* diamond cubic Si (space group Fd3̄m), substitutional Pd (PdSi), charge -1, spin 1/2, about C1 symmetry, nucleus: Si with 3 Si at 2.34 to 2.37 Å and 1 Pd at 2.35 Å, 2.35 Å from the atom with the most spin: r2SCAN on HSE06 geometries (remark: not the lowest state that a search found; the ground state is unsure; rough, as it's sensitive to the k-mesh; the isotropic part lacks core polarization) isotropic ²⁹Si hyperfine coupling a -130 MHz, axial ²⁹Si hyperfine coupling b (A∥ = a + 2b) -18.8 MHz
* 4H-SiC, C monovacancy adjacent to a Ti-for-Si substitution (VC–TiSi), 4H polytype, charge +1, spin 1/2, on the hexagonal site of C and the quasi-cubic site of Si, about Cs symmetry, nucleus: Si with 4 C at 1.88 to 1.93 Å, 4.79 Å from the atom with the most spin: r2SCAN on HSE06 geometries (remark: the isotropic part lacks core polarization) isotropic ²⁹Si hyperfine coupling a -24.3 MHz, axial ²⁹Si hyperfine coupling b (A∥ = a + 2b) -3.29 MHz